YTiN [P4/nmm] / MACE-MPA-0 (machine-learned potential) / elastic constant C44: 84.00 GPa / Poisson's ratio νH in the Hill approximation: 0.265 / polycrystalline longitudinal sound velocity: 6.734 km/s / transverse acoustic velocity vT in polycrystalline form: 3.808 km/s / Debye characteristic temperature from elastic data: 502.2 K
In [I4/mmm, No. 139] / DFT-PBEsol / elastic constant C44: 8.73 GPa [measured: C44 6.6 GPa (tetragonal)]
ZrCdIn2 [P4/mmm, No. 123] / MACE-MPA-0 (machine-learned potential) / elastic constant C44: 51.37 GPa / Poisson's ratio νH in the Hill approximation: 0.281 / polycrystalline longitudinal sound velocity: 4.057 km/s / transverse acoustic velocity vT in polycrystalline form: 2.238 km/s / Debye characteristic temperature from elastic data: 264.8 K
Cd3Zn3SeTe5 [P3m1] / Stillinger-Weber (force field) / elastic constant C44: 20.09 GPa / Poisson's ratio νH in the Hill approximation: 0.310 / polycrystalline longitudinal sound velocity: 3.724 km/s / transverse acoustic velocity vT in polycrystalline form: 1.954 km/s / Debye characteristic temperature from elastic data: 209.4 K
TaMo2AlB8 [P6/mmm] / PET-OMAD-S (machine-learned potential) / elastic constant C44: 87.24 GPa / Poisson's ratio νH in the Hill approximation: 0.236 / polycrystalline longitudinal sound velocity: 7.448 km/s / transverse acoustic velocity vT in polycrystalline form: 4.378 km/s / Debye characteristic temperature from elastic data: 702.9 K
chalcopyrite ZnGeSb2 / PET-OMAD-S+D3(BJ) (machine-learned potential) / elastic constant C44: 33.32 GPa / Poisson's ratio νH in the Hill approximation: 0.304 / polycrystalline longitudinal sound velocity: 3.881 km/s / transverse acoustic velocity vT in polycrystalline form: 2.060 km/s / Debye characteristic temperature from elastic data: 228.3 K
HfSi3CGe3 [R3m] / PET-OMat-S (machine-learned potential) / elastic constant C44: 33.30 GPa / Poisson's ratio νH in the Hill approximation: 0.302 / polycrystalline longitudinal sound velocity: 5.329 km/s / transverse acoustic velocity vT in polycrystalline form: 2.836 km/s / Debye characteristic temperature from elastic data: 347.2 K
HgSbP [R3m, No. 160] / DFT-PBEsol / elastic constant C44: 4.90 GPa / Poisson's ratio νH in the Hill approximation: 0.355 / polycrystalline longitudinal sound velocity: 2.184 km/s / transverse acoustic velocity vT in polycrystalline form: 1.036 km/s / Debye characteristic temperature from elastic data: 118.9 K